Calculated properties

[PET-OMat-S (machine-learned potential)] tetragonal InGa2PAs2 (space group #119), (100) surface plane, 6.1 Å film: surface energy = 0.6 J/m²